Computed values

LDA gives triclinic SnHgS2 (space group P-1, No. 2) a density of states within about 0.2 eV of the Fermi level of 0.378 states/eV per atom.
TM predicts that TaMo8 (space group I4/mmm) has a density of states within about 0.2 eV of the Fermi level of 0.550 states/eV per atom.